First-principles data

Formula & Symmetry & System & Functional & Remark & Result \\
\hline
tetragonal Ba2ZrTiO6 & #123 & - & DFT-PBE & - & formation energy -3.16 eV/atom \\
hexagonal TaMoS4 & #187 & substitutional tungsten on the molybdenum site (W(Mo)), 1 in every 4 substituted & optB88-vdW & doubtful: it includes the strain energy of another functional's geometry & substitution energy 0.20 eV \\
orthorhombic ordered Hf0.4Ti0.6N & #71 & - & DFT-PBEsol & - & formation energy -1.94 eV/atom \\
monoclinic ScGa2In3N6 & #12 & - & DFT-PBEsol & - & static dielectric constant 54.7 \\